1. HfZr2Co (space group Pnma): r2SCAN energy width ΔE of the hyperbolic window 0.00 eV, mean imaginary part of the interband dielectric function from 800 to 2500 nm 50
2. Y2VPt3Si4 (space group P-4m2): r2SCAN bulk modulus K 154 GPa
3. Nb4Mo3Fe (space group Pmmm): r2SCAN bulk modulus K 203 GPa
4. C16H10ClCuN5O (space group P-1): r²SCAN+rVV10 shortest Cu–O bond length 1.89 Å